Formula; Space group; Case; Method; Largest screened d-shell local moment in the paramagnetic phase [Bohr magnetons]; Largest instantaneous d-shell magnetic moment [Bohr magnetons]; m*/m_band
iron germanide FeGe2; I4/mcm, #140; sheared by +1.5% between the [110] and [001] axes; PBEsol+DMFT; 0.790; 1.828; 2.245